DFT results

With harmonic transition-state theory on r2SCAN+rVV10//rev-vdW-DF2, we obtain for the reaction ZrF4* → ZrF3* + F* on Al-terminated D023-ZrAl3(110) (remark: the same calculation in rev-vdW-DF2 missed its lab check on barriers) a log10(k<sub>1</sub>/s⁻¹), forward step, T = 200 °C of 1.0, a log10(k<sub>1</sub>/s⁻¹), forward step, T = 300 °C of 3.3, a log10(k<sub>1</sub>/s⁻¹), forward step, T = 400 °C of 4.9, a log10 of the reverse rate constant in s⁻¹ at 300 °C, per site at unit coverages of 9.1 and a log10 of the reactive sticking coefficient at 300 °C of 0.0.

With harmonic transition-state theory on RPBE//rev-vdW-DF2, we obtain for *CH<sub>3</sub>OH → *CH<sub>2</sub>OH + *H over Rh(100) a log10(k<sub>1</sub>/s⁻¹), forward step, T = 200 °C of 5.6, a log10(k<sub>1</sub>/s⁻¹), forward step, T = 300 °C of 6.6, a log10(k<sub>1</sub>/s⁻¹), forward step, T = 400 °C of 7.4, a log10 of the reverse rate constant in s⁻¹ at 300 °C, per site at unit coverages of 6.7 and a log10 of the reactive sticking coefficient at 300 °C of -8.9.